Simulation summary

Task: estimate the HSE06 + SOC result for In0.875Ga0.125As0.125P0.875/In0.8125Ga0.1875As0.75P0.25 on InP(001).
Answer: ΔEc (second layer relative to the first layer) -0.270 eV, ΔEv (first layer relative to the second layer) -0.301 eV, computed bandgap of the first layer 1.239 eV and computed bandgap of the second layer 0.668 eV